Simulation summary

Compound & Symmetry & Functional & Shear modulus G [GPa] & Young's modulus (Y) [GPa] \\
\hline
NaLi$_{23}$Mn$_4$Cl$_{32}$ & C2/m & r2SCAN+U & 19 & 48 \\
Mg$_{15}$Sn & P$\bar{6}$m2 & r2SCAN & 19 & 50 \\